Computed values

When Li substituting for In in ordered In₀.₇₅Al₀.₂₅As (P-43m) (atomically ordered alloy) is calculated with r2SCAN+rVV10, the Q_Bader(Li), q = 0 is 0.86 e, the Q_Bader(Li), q = -1 is 0.86 e and the Q_Bader(Li), q = -2 is 0.85 e.